{"formula": "hydroxylated m-HfO₂(-111) with terminal and bridging OH coverages of 2.3 and 2.3 nm⁻²", "case": "surface Hf atom (bonded to 6 O, and to P of the adsorbate; 1.8 Å below the adsorbate-free surface's top heavy atom) beside intact adsorbed PH3, at a coverage of 0.76/nm²", "xc": "HSE06 ΔSCF on r2SCAN+rVV10 geometries", "remark": "its lab check passed, but had no case like this; its calibration, in a metal, may not carry over; less sure for a transition metal in a compound", "Hf 4f7/2 binding energy (referenced to the vacuum level of the adsorbate-free surface, calibrated to one measured line) [eV]": 21.40}